formula	system	theory	remark	result
HfSSe (Se-Hf-S from the bottom) on ZrS2 bilayer in AbC AbC stacking	stacking written from the bottom layer up, anion sites capitalized, lattice mismatch fully accommodated by strain	rev-vdW-DF2 with spin-orbit coupling	not checked against measurements	valence band maximum relative to the vacuum above (at Γ) -5.769 eV; share of the valence band maximum on layer 1 from the bottom 0.00 %; share of the valence band maximum on layer 2 from the bottom 100 %; conduction band minimum relative to the vacuum above (at M) -5.447 eV; share of the conduction band minimum on layer 1 from the bottom 96 %; share of the conduction band minimum on layer 2 from the bottom 4 %
N out-diffusion at Al-terminated Al3Ti(110)	weakest-bound N_ads of 7 per cell (10.0 atoms nm⁻²), starting 2.15–5 Å below the surface and ending in the first 2.15 Å below it, both at minimum-energy sites, coadsorbates staying on the surface	RPBE on rescaled rev-vdW-DF2 geometries	not checked against measurements; the layer reconstructs the surface, and other reconstructions may be lower; a whole plane shifted sideways, so it may depend on the slab's size; the saddle leads to a state with a displaced host atom; not the effective barrier, as the route passes a lower minimum that would trap the atom	energy of the saddle point relative to the starting site (without zero-point energy) 0.69 eV